Simulation summary

## alpha-Al2O3 (R-3c), C on Al's site next to Ca on Al's site, charge -1, spin 1/2, about C1 symmetry, nucleus: O with 1 C at 1.35 Å and 2 Al at 1.89 to 2.08 Å, 1.35 Å from the atom with the most spin
r²SCAN on HSE06 geometries results
¹⁷O quadrupole coupling constant: -8.18 MHz
Voronoi spin population of the atom: 0.063 electrons

## amorphous In-Ga-Zn oxide (In:Ga:Zn = 2:1:2), O atom (neighbours Ga at 1.86 Å (which has 4 O), Zn at 2.08 Å (4 O), In at 2.22 Å (4 O), In at 2.31 Å (6 O); 4.06 Å from the defect) at an O vacancy holding one H (charge 0; as H on metal; the missing O was bonded to 1 In and 3 Zn; nearest metals Zn at 1.8 Å, Zn at 2.3 Å, Zn at 2.3 Å, In at 3.1 Å and Zn at 3.6 Å)
HSE06 on r²SCAN geometries results
remark: not checked against measurements; a learned potential made the glass; this form is never the stable one in HSE06
¹⁷O isotropic hfcc: -37.7 MHz
principal ¹⁷O HFCC (smallest in magnitude): -27.5 MHz
¹⁷O HFC tensor principal value of intermediate magnitude: -27.6 MHz
largest-magnitude principal component of the oxygen-17 hyperfine interaction: -58.1 MHz

## gaseous FeO, name: iron monoxide
binary-encounter-Bethe (BEB) theory on Hartree-Fock orbitals with an ωB97M-V threshold results
remark: not checked against measurements; its ionization threshold is unsure
total electron impact ionisation cross-section at 10 eV: 0.223 Å²
total electron impact ionisation cross-section at 12 eV: 0.548 Å²
total electron impact ionisation cross-section at 15 eV: 1.13 Å²

## H₂ adsorbed on the silicon-terminated (112) face of tetragonal WSi₂ already covered with 8.0 chlorine atoms per square nanometer, A = 1.24 nm²
r²SCAN+rVV10//rev-vdW-DF2 results
remark: the same calculation in rev-vdW-DF2 missed its lab check on clean surfaces; the surface itself rearranges; the layer has a lower arrangement that the search missed; may include a further rebuilding of the surface
adsorption energy E_ads (negative = bound): -0.11 eV
change in adsorption energy relative to the clean surface (positive = weaker binding): -0.05 eV

## the reaction CH3CH2I* → C2H5* + I* on Ru(0001) precovered with 1.9 (Cp) per nm², 1.59 nm² cell
optB88-vdW//rev-vdW-DF2 results
remark: the same calculation in rev-vdW-DF2 missed its lab check on clean surfaces' barriers; further bonds break past the saddle
barrier height from the adsorbed reactant to the transition state: 0.11 eV
reverse barrier height, E_b,rev, from products at infinite separation on the surface: 1.40 eV

## monoclinic ZrO2 (P21/c), Si on Zr's site next to interstitial O, charge +1, spin 1/2, about C1 symmetry, nucleus: O with 1 O at 1.32 Å, 1 Si at 1.85 Å and 1 Zr at 2.71 Å, part of the defect and with the most spin
PBEsol on HSE06 geometries results
¹⁷O isotropic hyperfine coupling constant: -22.0 MHz
¹⁷O anisotropic HFCC A_aniso (A∥ = A_iso + 2A_aniso): -79.7 MHz
Voronoi spin population of the atom: 0.446 electrons

## Si–H oxidation in SiH(GeH₃)(OH)–H (SiGe cluster model) by H₂O₂(aq), extra explicit H2O: 3, etchant: 1 mol/L, reaction type: multistep oxidation
ωB97M-V/C-PCM//B3LYP-D4 results
remark: this method missed its lab check; the change with temperature is unreliable
base-10 logarithm of the per-bond Eyring rate in s⁻¹ at 80 °C and an etchant concentration of 1 mol L⁻¹: -8.6

## amorphous Ga-Zn-O with Ga:Zn = 1:5, Ga atom (bonded to 4 O; 2.92 Å from the defect) at interstitial H (charge +1; as a hydroxyl; nearest metals Zn at 2.3 Å, Zn at 2.3 Å, Zn at 2.4 Å, Zn at 2.6 Å and Zn at 2.9 Å)
LAK on r²SCAN geometries results
remark: such values missed their lab check; a learned potential made the glass
⁷¹Ga C_Q: 15.4 MHz

## rock-salt tantalum carbide (Fm-3m, no. 225), diffusion of the W_Ta-V_Ta complex, path: the lowest for long-range travel
PBEsol results
remark: a rival form or path lies close; not checked against measurements
migration volume (positive if pressure raises the barrier): 7.3 Å^3
biaxial strain sensitivity of the activation energy for migration, (001) plane, tension positive, signed minimum over orientations: -470 meV/%
maximum ∂E_m/∂ε_biax over orientations, (001) plane, tensile strain positive: -155 meV/%
minimum strain derivative of the migration barrier over orientations, uniaxial stress along [100] (tensile strain positive): -202 meV/%
highest change in migration barrier per unit tensile strain over all orientations, uniaxial stress along [100]: 69 meV/%

## 4H-silicon carbide (P6₃mc, no. 186), Sc–Sc complex (Sc_Si–Sc_Si), 4H polytype, charge -1, spin 1/2, on the quasi-cubic site of Si and the quasi-cubic site of Si, about C1 symmetry, nucleus: C with 2 Si at 1.81 to 1.82 Å and 2 Sc at 2.09 to 2.12 Å, with the most spin
PBEsol on HSE06 geometries results
¹³C isotropic hyperfine parameter a_iso: 18.7 MHz
dipolar part of the ¹³C hyperfine interaction, (A∥ − A_iso)/2: 29.3 MHz
Voronoi spin population of the atom: 0.321 electrons

## PdSi (palladium monosilicide) (Pnma, no. 62), freestanding 1.38-nm-thick (010)-oriented thin film, at 300 K, for charge transport in the [001] direction in a slab of 8 atomic planes
PBEsol + non-self-consistent spin-orbit coupling on rescaled r²SCAN geometries results
remark: not checked against measurements
conductance per unit width in the ballistic limit: 5.39 G₀/nm
ballistic conductance normalised to cross-sectional area: 0.305 ×10¹⁵ S/m²
Sharvin conductance per unit area relative to the bulk value: 0.659
conductivity relative to bulk at the same constant relaxation time: 0.343

## reaction Al(CH3CH(CH2)CH3)3* → Al(CH3CH(CH2)CH3)2* + CH3CH(CH2)CH3* on Al/Sc-terminated Al3Sc(111) precovered with 2.0 acac per nm², 2.03 nm² cell, acac: acetylacetonate
RPBE//rev-vdW-DF2 results
remark: the layer rearranges into a higher form than its reference, and a lower one may exist; the top lies below the separated reactants or products
TS energy vs. gas-phase reactant: 1.86 eV